First-principles data

## GeO8Se2 in C2/c
r2SCAN+rVV10 results
density: 4.03 g/cm³
energy above competing phases: 159 meV/atom
cohesive energy: 3.75 eV/atom

## Cr3FeMn2O8 in R-3m
r2SCAN+U results
density: 4.91 g/cm³
energy above competing phases: 3 meV/atom

## In3Se2 in R-3m
r²SCAN results
density: 6.18 g/cm³
energy above competing phases: 59 meV/atom
cohesive energy: 2.94 eV/atom
states at Fermi level: 0.23 per eV per atom

## Nb4SiTe4 in Pbam
GGA-PBEsol results
density: 6.49 g/cm³
energy above competing phases: -78 meV/atom
states at Fermi level: 0.14 per eV per atom

## Al3MgNi in P4/mmm
r²SCAN results
density: 3.57 g/cm³
energy above competing phases: 81 meV/atom
cohesive energy: 3.68 eV/atom
states at Fermi level: 0.38 per eV per atom

## huntite-type lanthanum ferroborate
r2SCAN+U results
density: 4.36 g/cm³
energy above competing phases: 15 meV/atom

## ordered Cu2Sn0.5Ge0.5 in Cmcm
r²SCAN results
density: 8.57 g/cm³
energy above competing phases: 34 meV/atom
cohesive energy: 3.75 eV/atom
states at Fermi level: 0.33 per eV per atom

## CsHgI3 in Pmma
r2SCAN+rVV10 results
density: 5.39 g/cm³
energy above competing phases: 28 meV/atom
cohesive energy: 2.07 eV/atom

## thiospinel copper thiochromite
r²SCAN results
density: 4.13 g/cm³
energy above competing phases: -61 meV/atom
cohesive energy: 4.13 eV/atom
states at Fermi level: 0.28 per eV per atom

## HfTi5N4 in C2/m
r²SCAN results
density: 6.68 g/cm³
energy above competing phases: 78 meV/atom
cohesive energy: 6.49 eV/atom
states at Fermi level: 0.51 per eV per atom

## Pb3Sn in P-4m2
r2SCAN+rVV10 results
density: 7.78 g/cm³
energy above competing phases: 207 meV/atom
cohesive energy: 2.99 eV/atom
states at Fermi level: 0.19 per eV per atom

## Bi2SbTe3 in P-3m1
r2SCAN+rVV10 results
density: 7.47 g/cm³
energy above competing phases: 7 meV/atom
cohesive energy: 2.78 eV/atom
states at Fermi level: 0.02 per eV per atom

## N5Zr8 in P-4m2
r²SCAN results
density: 6.82 g/cm³
energy above competing phases: 31 meV/atom
cohesive energy: 6.86 eV/atom
states at Fermi level: 0.44 per eV per atom

## tricalcium uranate in P21/c
r²SCAN results
density: 5.34 g/cm³
energy above competing phases: 25 meV/atom
cohesive energy: 6.27 eV/atom

## Co3Ge6Li3O16 in P21
r2SCAN+U results
density: 5.24 g/cm³
energy above competing phases: 48 meV/atom

## Li3Se4V in P-43m
r2SCAN+rVV10 results
density: 2.86 g/cm³
energy above competing phases: 59 meV/atom
cohesive energy: 3.64 eV/atom

## Ag3Au2Sn in Fddd
r²SCAN results
density: 12.66 g/cm³
energy above competing phases: 49 meV/atom
cohesive energy: 3.15 eV/atom
states at Fermi level: 0.26 per eV per atom

## HfO12Rb2Te3 in R-3m
r²SCAN results
density: 5.64 g/cm³
energy above competing phases: -96 meV/atom
cohesive energy: 4.49 eV/atom

## Cd2CuGaTe4 in I-42m
r2SCAN+rVV10 results
density: 5.90 g/cm³
energy above competing phases: 24 meV/atom
cohesive energy: 2.87 eV/atom

## Ca2Ga3Ru in P63/mmc
r²SCAN results
density: 5.64 g/cm³
energy above competing phases: -11 meV/atom
cohesive energy: 3.68 eV/atom
states at Fermi level: 0.54 per eV per atom

## CuGaNa2O4 in P2/m
r2SCAN+U results
density: 4.99 g/cm³
energy above competing phases: 28 meV/atom

## ScTi2W in P4/mmm, without spin polarization
r²SCAN results
density: 7.29 g/cm³
cohesive energy: 5.23 eV/atom
states at Fermi level: 1.412 per eV per atom

## Ba2Zn in I4/mmm
vdW-DF-cx results
density: 4.68 g/cm³
energy above competing phases: -12 meV/atom
states at Fermi level: 1.14 per eV per atom

## LuCu3S3 in R-3
r²SCAN results
density: 6.46 g/cm³
energy above competing phases: 8 meV/atom
cohesive energy: 4.53 eV/atom
experiment: LuCu3S3 (trigonal, P-3): density 6.47 g/cm³ (X-ray)